compound	space group	case	method	result
Zr-Pd-Zn compound Zr3PdZn2	No. 99	-	r2SCAN+D3(BJ)-ATM+SOC	density of states within about 0.2 eV of the Fermi level 0.673 states/eV per atom
Ti-Au-In compound TiAuIn2	No. 123	-	LDA	density of states within about 0.2 eV of the Fermi level 0.549 states/eV per atom; mean Fermi velocity 4.265 10⁵ m/s
lithium aluminum gallium oxide Li3AlGa2O6	No. 162	-	MACE-MPA-0 (machine-learned potential)	bulk modulus 125 GPa
Hf2N2Se	No. 164	-	WC	theoretical smallest direct gap 1.750 eV
calcium copper gold nitride Ca2CuAuN	No. 123	-	PBEsol	formation energy -0.62 eV/atom
indium scandium aluminum oxide In2ScAlO6	No. 148	-	EV93	hole mass (harmonic mean over directions) 2.279 m_e
indium bismuth antimonide In4BiSb3	No. 215	+1.6% uniaxial strain parallel to [001]	MACE-MPA-0 (machine-learned potential)	lowest optical phonon at the zone centre (negative if imaginary) 37.35 cm⁻¹
Co-Cu compound CoCu5	No. 65	-	PBEsol+DMFT	largest lasting moment of a d shell in the paramagnet 1.269 μB; largest instantaneous moment of a d shell 1.688 μB; mass enhancement of the quasiparticles 3.913